Crystal	Symmetry	Method	Volume [Å³/atom]
ScLu2AlO6	R3	SevenNet-l3i5 (machine-learned potential)	11.9